Simulation summary

formula & space group & system & method & result & lab value \\
\hline
monoclinic HfZr3S6Se2 & P2/m, No. 10 & - & r²SCAN+D3(BJ) & lattice constant a 6.392 Å; lattice constant b 3.695 Å; lattice constant c 11.91 Å & - \\
tetragonal ScFeAl5 & P4/mmm, No. 123 & substitutional osmium impurity at the iron site, site fraction 1/4 & r2SCAN & lattice constant a 4.150 Å; lattice constant c 6.640 Å; mean distance from the doped site to its 8 nearest neighbours 2.499 Å; change in volume per atom 1.714 % & - \\
BaPtZn & P63/mmc & - & r2SCAN & lattice constant a 4.430 Å; lattice constant c 9.204 Å & - \\
tetragonal ScNi9Ge2 & P4/mmm, No. 123 & substitutional tin impurity at the germanium site, site fraction 1/8 & r2SCAN & lattice constant a 3.612 Å; lattice constant c 10.66 Å; mean distance from the doped site to its 12 nearest neighbours 2.577 Å; change in volume per atom 1.153 % & - \\
ilmenite-type CuVO3 & R-3, No. 148 & substitutional silver impurity at the vanadium site, site fraction 1/8 & r2SCAN & lattice constant a 5.000 Å; lattice constant c 13.98 Å; mean distance from the doped site to its 3 nearest neighbours 2.119 Å; change in volume per atom 2.369 % & - \\
In3Ga5As8 & Fmm2 & - & r2SCAN & lattice constant a 8.238 Å; lattice constant b 8.238 Å; lattice constant c 23.39 Å & - \\
monoclinic Li4Ti5O12 & C2/c, No. 15 & substitutional gallium impurity at the titanium site (site 1 of 3), site fraction 1/10 & r2SCAN & lattice constant a 8.354 Å; lattice constant b 8.335 Å; lattice constant c 13.20 Å; mean distance from the doped site to its 6 nearest neighbours 1.991 Å; change in volume per atom 0.218 % & - \\
cubic zirconium pyrovanadate & Pa-3, No. 205 & substitutional ruthenium impurity at the vanadium site, site fraction 1/8 & r2SCAN & lattice constant a 8.945 Å; mean distance from the doped site to its 4 nearest neighbours 1.787 Å; change in volume per atom 1.038 % & - \\
trigonal In2Bi2Se5 & P-3m1, No. 164 & substitutional gallium impurity at the indium site, site fraction 1/14 & rVV10 & lattice constant a 4.231 Å; lattice constant c 16.58 Å; change in volume per atom 0.276 % & - \\
tetragonal Sr3TiO5 & I4/mcm, No. 140 & substitutional zirconium impurity at the titanium site, site fraction 1/4 & HSE06 & lattice constant a 6.923 Å; lattice constant c 11.61 Å; mean distance from the doped site to its 4 nearest neighbours 1.927 Å; change in volume per atom 1.811 % & - \\
tetragonal La2AuIn8 & P4/mmm, No. 123 & substitutional gadolinium impurity at the lanthanum site, site fraction 1/8 & PBEsol & lattice constant a 4.761 Å; lattice constant c 12.19 Å; mean distance from the doped site to its 13 nearest neighbours 3.319 Å; change in volume per atom -0.642 % & - \\
tetragonal ordered WGe0.8Si1.2 & I4mm, No. 107 & - & PBEsol & lattice constant a 3.245 Å; lattice constant c 39.82 Å & - \\
Cu3Au-type TiPt3 & - & substitutional zirconium impurity at the platinum site, site fraction 1/24 & r2SCAN & lattice constant a 3.938 Å; mean distance from the doped site to its 12 nearest neighbours 2.822 Å; change in volume per atom 1.297 % & - \\
Pb3O4 & Pbam & - & r2SCAN & lattice constant a 6.953 Å; lattice constant b 9.948 Å; lattice constant c 3.449 Å & - \\
orthorhombic BCTSe & Ama2, No. 40 & substitutional gallium impurity at the tin site, site fraction 1/4 & r2SCAN & lattice constant a 10.96 Å; lattice constant b 11.40 Å; lattice constant c 6.753 Å; mean distance from the doped site to its 4 nearest neighbours 2.428 Å; change in volume per atom -1.271 % & - \\
hexagonal germanium(II) selenide & P63/mmc, No. 194 & - & r2SCAN & lattice constant a 3.841 Å; lattice constant c 7.058 Å; density 5.582 g/cm³; mean distance to the nearest neighbour 2.834 Å; mean distance from Ge to its 6 nearest neighbours 2.834 Å & GeSe (orthorhombic, Pnma): density = 5.56 g/cm³ \\